First-principles data

We ran r2SCAN ΔSCF on r2SCAN+rVV10 geometries on a Cl atom (bonded to Hf, and to Hf of the surface; accepting an H bond from O) of intact adsorbed HfCl4 on hydroxylated monoclinic HfO2(001), with 7.6 bridging OH per nm² (coverage 0.95 per nm²) (remark: not checked against measurements; partly dissociated, with a bond stretched by over 18%) and found that its Cl 2p3/2 binding energy shift relative to Cl bonded to Hf in gas-phase HfCl4 is -2.25 eV, its initial-state term of ΔEB(Cl 2p3/2) relative to Cl attached to Hf in HfCl4 gas is -0.98 eV and its final-state component ΔE_final of the Cl 2p3/2 shift from Cl bonded to Hf in HfCl4 gas is -1.27 eV.

When a Cl atom (bonded to Si of the surface) of reacted SiH2Cl2 (split into ClH2Si (on Ge) and Cl (on Si)) on Si0.5Ge0.5(100)-p(2×2) (clean, asymmetric-dimer model) (at a coverage of 0.82/nm²) is calculated with HSE06 ΔSCF on r2SCAN+rVV10 geometries (remark: not checked against measurements; one random arrangement of the alloy; other products may be lower), the Cl 2p3/2 binding energy shift relative to Cl bonded to Si in gas-phase SiH2Cl2 is -2.57 eV.

When a Cl atom (in Cl3Ti; bonded to Ti; one of 3 alike) of the adsorbed product of the step O-H* + TiCl4 → O-TiCl3* + HCl on wurtzite ZnO(10-10) hydroxylated to 3.0 terminal and 3.0 bridging OH plus 3.0 adsorbed H2O per nm² (at a coverage of 0.75/nm²) is calculated with PBEsol ΔSCF on r2SCAN+rVV10 geometries (remark: not checked against measurements; the product may have lower forms), the Cl 2p3/2 binding energy shift relative to Cl bonded to Ti in gas-phase TiCl4 is -3.54 eV.

We ran PBEsol ΔSCF on r2SCAN+rVV10 geometries on a Cl atom (in Cl3W; bonded to W; one of 3 alike) of the adsorbed product of the step WCl4* → WCl3* + Cl* (earlier: WCl5 dissociates at its bond to Cl) on bare (111)-oriented platinum surface (at a coverage of 0.94/nm²) (remark: not checked against measurements; the program warned about the relaxation's electronic state; the product may have lower forms) and found that its ΔBE(Cl 2p3/2) vs. Cl bonded to H in HCl(g) (adsorbate-free surface work function Φ added) is -3.24 eV.